First-principles data

Within PET-OMat-S (machine-learned potential), KHSe3 (P-1) (remark: doubtful: it relaxed to a cell whose proportions differ from the given one's by over 8%) is found to have a frequency of the lowest Γ-point optical mode (negative values denote imaginary frequencies) of 15.67 1/cm. La8Ag2Al (C2/m) was studied in PET-OMAD-S (machine-learned potential), where its frequency of the lowest Γ-point optical mode (negative values denote imaginary frequencies) equals 17.60 1/cm. the Ta-W compound Ta2W5 (R-3m) was studied in MACE-MPA-0 (machine-learned potential), where its frequency of the lowest Γ-point optical mode (negative values denote imaginary frequencies) equals 130.2 1/cm. the iron germanide Fe4Ge (I4/m) was studied in DFT (PBEsol), where its frequency of the lowest Γ-point optical mode (negative values denote imaginary frequencies) equals 185.9 1/cm. AgSO4 (I-4) was studied in MACE-MPA-0 (machine-learned potential) (remark: doubtful: it relaxed to a cell whose proportions differ from the given one's by over 8%), where its frequency of the lowest Γ-point optical mode (negative values denote imaginary frequencies) equals 33.24 1/cm. Within DFT (PBEsol), the Mg-Zr-Rh compound MgZr2Rh (P4mm) is found to have a frequency of the lowest Γ-point optical mode (negative values denote imaginary frequencies) of 128.7 1/cm. Within SevenNet-l3i5 (machine-learned potential), V4SnC2Se (P-6m2) is found to have a frequency of the lowest Γ-point optical mode (negative values denote imaginary frequencies) of 74.43 1/cm. Within MACE-MPA-0 (machine-learned potential), Ga2Si2O7 (C2/m) is found to have a frequency of the lowest Γ-point optical mode (negative values denote imaginary frequencies) of 86.18 1/cm.